Calculated properties

HSE06 run on trigonal scandium trifluoride (ScF3) in P-31c, No. 163 finished: calculated smallest direct gap = 9.14 eV
r2SCAN run on orthorhombic Mn2Li2GeO5 in Pnma, No. 62 finished: mass density = 4.08 g/cc, E_compound − E_competing phases = 78 meV/atom, E_coh = 4.75 eV atom⁻¹
the RPA on formation and cohesion (on r²SCAN's orbitals) run on monoclinic Ru3Ta2 in P2/m, No. 10 finished: RPA cohesive energy = 7.55 eV atom⁻¹, E_f (RPA) = -0.37 eV atom⁻¹
r²SCAN+rVV10 run on orthorhombic Zn2RuLa in Cmcm, No. 63 finished: mass density = 7.97 g/cc, E_compound − E_competing phases = 58 meV/atom, E_coh = 3.86 eV atom⁻¹, DOS at the Fermi level = 0.59 per eV per atom
DFT (r²SCAN) run on CoRh2O4 in Fd-3m, start: r²SCAN finished: Eg (r2SCAN starting point of G0W0) = 1.05 eV
r2SCAN run on triclinic GeIr2O5 in P1, No. 1 (remark: the magnetic order is undecided) finished: net spin moment = 0.01 Bohr magnetons per atom
r2SCAN run on Y2Mn3Ni in R-3m finished: mass density = 5.99 g/cc, E_compound − E_competing phases = 59 meV/atom, E_coh = 3.90 eV atom⁻¹, DOS at the Fermi level = 0.84 per eV per atom
r²SCAN+rVV10 run on tetragonal Sn2OBr2·H2O in P4_2, No. 77 finished: net spin moment = 0.00 Bohr magnetons per atom
r2SCAN run on cubic AlGaNi in F-43m, No. 216 finished: formation energy from the elements = -0.40 eV atom⁻¹
r2SCAN run on trigonal Be5BO5N(10-10) surface in P3m1, No. 156 (remark: may be polar) finished: surface energy σ = 1.80 J/m²
r2SCAN run on orthorhombic WSc2N4 in Pbam, No. 55 finished: net spin moment = 0.00 Bohr magnetons per atom
r²SCAN+rVV10 run on trigonal Ti2CN4 in P-3m1, No. 164 finished: calculated Eg = 1.12 eV